DFT results

Within RPBE//rev-vdW-DF2, the reaction Al(dmap)Cl2* → Al(dmap)Cl* + Cl* on Al-terminated Ni2Al3(10-11) (dmap: 1-dimethylamino-2-propoxide) (remark: this method puts whole depositions too far uphill) is found to have an energy change of the surface reaction, each species adsorbed on its own of -0.52 eV. The etch step (*Sb)2(*SbH)GaCl → the surface without it + GaCl(g) (GaCl leaving; once the site has reacted with 1 HCl) on bare (110) facet of GaSb (1.58 nm² supercell) was studied in rev-vdW-DF2//r2SCAN+rVV10 (remark: not checked against measurements), where its energy change of reaction through to fully separated products equals 1.53 eV and its desorption energy (E_des) of the gas-phase product equals 0.83 eV. Within rev-vdW-DF2//r2SCAN+rVV10, the reaction CoCp2 → Co(C5H5)* + C5H5* (dissociative adsorption) on bare Ir(111) (1.02 nm² cell) (remark: not checked against measurements; its electronic state is in doubt) is found to have an energy change on going from the separated reactants to the product of -3.61 eV. the O-transfer step from adsorbed CCHCHCHCO to the Rh(100) surface, CCHCHCHCO* → CCHCHCHC* + O* was studied in RPBE//rev-vdW-DF2 (remark: not checked against measurements), where its energy change of the surface reaction, each species adsorbed on its own equals 0.01 eV. the reaction SiClOC(CH3)(CHC(CH3)(O))* → SiOC(CH3)(CHC(CH3)(O))* + Cl* on Co/Si-terminated CoSi2(110) was studied in optB88-vdW//rev-vdW-DF2 (remark: not checked against measurements), where its energy change of the surface reaction, each species adsorbed on its own equals 0.63 eV. The etch step (*N)2(*NH)GaF → the surface without it + GaF(g) (GaF leaving; once the site has reacted with 1 HF) on unpassivated GaN(10-10) surface (cell area 0.99 nm²) was studied in HSE06-D3(BJ)//r2SCAN+rVV10 (remark: not checked against measurements; it's only for a move to another site), where its ΔE_r with products still adsorbed equals 3.71 eV. Within r2SCAN on r2SCAN+rVV10 geometries, the reaction W-O + HF → W-F + H-O of one molecule with one W-O bond in amorphous phase of WO₃ (lowest value found among bonds of this type) (remark: the same calculation in r2SCAN+rVV10 missed its lab check on reaction energies; a learned potential made the glass; its cells are open ones, with large voids; the search is unsure in glasses with a metal; the attacked bond doesn't fully break) is found to have a reaction energy relative to the gas-phase molecule and the pristine glass (negative = exothermic) of -1.32 eV. Within RPBE//r2SCAN+rVV10, the reaction O-GaEt2* + H → O-GaEt(CH2CH2)* + H2 (hydrogen abstraction by a radical; following O-H* + GaEt3 → O-GaEt2* + C2H6; the grafted Ga is bonded to one O and one OH of the surface) on SiO₂(101) (α-cristobalite, 4.9 single silanols/nm²) (cell area 1.63 nm²) (remark: not checked against measurements) is found to have a reaction energy with reactants and products at infinite separation of -0.36 eV, a pre-desorption reaction energy E_rxn (vs. separated reactants) of -0.36 eV and a desorption energy E_des of the gaseous product of 0.00 eV. the reaction Ti(CH3)2Cp2* + H* → Ti(CH3)2(Cp)* + CpH* on Si/Ti-terminated Ti5Si3(0001) was studied in rev-vdW-DF2 (remark: this method puts whole depositions too far uphill; the program warned about an electronic state), where its energy change of the surface reaction, each species adsorbed on its own equals -1.13 eV. Within r2SCAN+rVV10//rev-vdW-DF2, the reaction Mo(C6H6)2* + O* → Mo(C6H6)* + cyclo[CH(O)CHCHCHCHCH]* on Mo(321) (remark: this method puts whole depositions too far uphill; an adsorbate's ring lies on the surface, and has nearly left its metal) is found to have an energy change of the surface reaction, each species adsorbed on its own of 0.85 eV. CH₃N* → CH₂N* + H* over the clean Al-terminated D023-ZrAl₃(110) surface was studied in optB88-vdW//rev-vdW-DF2 (remark: not checked against measurements), where its energy change of the surface reaction, each species adsorbed on its own equals 0.28 eV. Within r2SCAN+rVV10//rev-vdW-DF2, the reaction Al(iPr-amd)(C2H5)* → Al(iPr-amd)* + C2H5* on Al-terminated NiAl(100) (iPr-amd: N,N'-diisopropylacetamidinate) (remark: this method puts whole depositions too far uphill) is found to have an energy change of the surface reaction, each species adsorbed on its own of -0.06 eV. CH₂CCHCCH₂* dissociating to CH₂CCHCCH* + H* on Al/Cu-terminated η2-CuAl(001) (b < c < a) was studied in RPBE//rev-vdW-DF2 (remark: not checked against measurements), where its energy change of the surface reaction, each species adsorbed on its own equals 0.64 eV. Within r2SCAN+rVV10//rev-vdW-DF2, SiICH₃(ads) → SiCH₃(ads) + I(ads) on HfSi(210) (Si termination, b < c < a setting) (remark: not checked against measurements) is found to have an energy change of the surface reaction, each species adsorbed on its own of 0.16 eV. the reaction cyclo[CH(O)CH2CH2CHCHCH2CH2CH]* → cyclo[C(O)CH2CH2CHCHCH2CH2CH]* + H* on Pt(111) was studied in RPBE//rev-vdW-DF2 (remark: not checked against measurements), where its energy change of the surface reaction, each species adsorbed on its own equals -0.94 eV. The reaction GeH3* → GeH2* + H* (decomposition of an adsorbed fragment; the group's H moves to a surface Ge atom that is three or more bonds from its site) at the two atoms of one dimer (Ge-GeH3 and Sn-H) on Ge(001)-(2×1), bare except at the reaction site (2.56 nm² supercell) was studied in r2SCAN+rVV10 (remark: not checked against measurements), where its reaction energy equals 0.54 eV and its E_rxn to the product, at the best site located equals -0.38 eV. Within RPBE//rev-vdW-DF2, dissociation of adsorbed Al(N(CH₃)₂) into adsorbed Al and adsorbed N(CH₃)₂ on Al/Ru-terminated RuAl(110) (remark: this method puts whole depositions too far uphill) is found to have an energy change of the surface reaction, each species adsorbed on its own of 1.04 eV. Within r2SCAN+rVV10, the etch step (*Ge)(*GeH)GeF2 → the surface without it + GeF2(g) (GeF2 leaving; once the site has reacted with 1 HF) on H-covered Ge(110) with one adatom bound to each topmost Ge (cell area 1.36 nm²) (remark: this method missed its lab check on desorption) is found to have a rxn energy (to sep. products) of 1.32 eV and a desorption energy of the gas-phase product of 0.38 eV. The reaction Se-Se + HCl → Se-Cl + H-Se of one molecule with one Se-Se bond in amorphous As2Se3 (lowest found in a search over such bonds) was studied in rev-vdW-DF2 on r2SCAN+rVV10 geometries (remark: the same calculation in r2SCAN+rVV10 missed its lab check on reaction energies; a learned potential made the glass; includes a settling of the glass itself), where its reaction energy relative to the gas-phase molecule and the pristine glass (negative = exothermic) equals 0.07 eV.